Calculations on the recoil ejection of Br from the surface of hydroxylated monoclinic HfO2(001), with 7.6 bridging OH per nm², then modified (OH replaced by Br: 0.9 per nm²) (kick along the outward normal to the Br atom, which has 1 Br-Hf bond to the surface and is outermost, 1.06 nm² cell at 0 K, one trajectory after a recoil of 5.766 eV) with r2SCAN molecular dynamics yield a kinetic energy of the Br along the normal (at 14.8 fs) of 5.33 eV, a kinetic energy of the Br along the normal (at 28.3 fs) of 4.71 eV, a kinetic energy of the Br along the normal (at 43.3 fs) of 4.12 eV, a kinetic energy of the Br along the normal (at 59.8 fs) of 3.59 eV and a kinetic energy of the Br along the normal (at 77.8 fs) of 3.13 eV.